At the hybrid DFT (HSE06) level, Ru5NiAl6 in P4/mmm shows a density of states within about 0.4 eV of the Fermi level of 0.512 states/eV per atom. According to DFT (r2SCAN), HgPb3Se3Te in R3m (at 8 gigapascals) (remark: without LO-TO splitting) has a highest zone-center phonon of 165 cm-1. According to SevenNet-0 (machine-learned potential), Zr4InSiC2 in P-6m2 has a volume of 17.5 Å³/atom. At the optB86b-vdW level, In2Ga3As3Bi2 in R3m (at the lattice parameters of In2Ga3As3Sb2) shows a density of states within about 0.2 eV of the Fermi level of 0.108 states/eV per atom. According to DFT-PBEsol, Na2CdO2 in I4/mmm has a lowest optical phonon at the zone centre (negative if imaginary) of 109.8 cm⁻¹, a mean electronic relative permittivity of 3.914, a mean lattice thermal conductivity at 300 K of 4.388 W/(m K), a lattice thermal conductivity across the c axis at 300 K of 4.044 W/(m K), a lattice thermal conductivity along the c axis at 300 K of 5.078 W/(m K) and a mean lattice thermal conductivity at 300 K with a single isotope of each element of 4.433 W/(m K). At the DFT (r2SCAN) level, 2H delafossite AgAlO2 shows a static dielectric constant of 10.0. At the DFT (r2SCAN) level, LiHfPdAl in F-43m (remark: doubtful: two programs disagree under PBEsol) shows an electron effective mass of 1.01 m_e. According to DFT-PBEsol, LaRhAl4Si2 in P4/mmm has a lowest optical phonon at the zone centre (negative if imaginary) of 98.32 cm⁻¹, a resistivity from phonons at 300 K (in the basal plane) of 29.70 μΩ cm, a resistivity from phonons at 300 K (along c) of 48.47 μΩ cm, an electron-phonon coupling constant λ of 0.454 and an electrons' mean free path at 300 K of 6.743 nm. According to DFT-PBEsol, InGa3As4 in Pmm2 has a formation energy of -0.28 eV/atom. At the r2SCAN+D3(BJ) level, HfZr2Se6 in R-3 shows a calculated band gap of 0.66 eV. According to rVV10, SnPt3Se8 in C2/m has a bulk modulus of 48 GPa. At the MACE-MPA-0 (machine-learned potential) level, Ni5PtCu4Ga2 in C2/m shows a bulk modulus of 164 GPa. At the optB88-vdW level, PbSi4C in Imm2 (-3.6% uniaxial strain along [010], other dimensions held) shows a density of states within about 0.2 eV of the Fermi level of 0.272 states/eV per atom and a uniaxial stress, positive in tension of -5.986 GPa. According to DFT (LDA), L12 VIr3 has a density of states within about 0.2 eV of the Fermi level of 0.554 states/eV per atom and a mean Fermi velocity of 4.796 10⁵ m/s. At the vdW-DF-cx level, Ga7P2As5 in R3m (remark: doubtful: it includes the strain energy of another functional's geometry) shows a formation energy of -0.33 eV/atom. At the PET-OMat-S (machine-learned potential) level, Zn6In2N in Fm-3m shows a volume of 16.5 Å³/atom.